DFT results

Crystal	Symmetry	System	Theory	Result
ordered Ta0.5Nb0.5C	#129	-	GGA-PBEsol	density 11.27 g/cm³; energy above competing phases 15 meV/atom; states at Fermi level 0.34 per eV per atom
MgLi6Te4	#63	gap: HSE06, wavelength: 589, thickness: 500	r²SCAN+rVV10 with independent particles and HSE06's gap	spread of the onset of absorption between polarisations 0.03 eV; absorption coefficient at 589 nm 0.00 per μm; limiting solar efficiency of a film 500 nm thick 0.6 %; electronic permittivity by independent particles 4.82; Abbe number 14.6
ordered SnTe0.75Se0.25	#221	-	r²SCAN+rVV10	bulk modulus 48 GPa
Ta2AlO6	#65	-	r2SCAN meta-GGA	net magnetic moment 0.03 μB per atom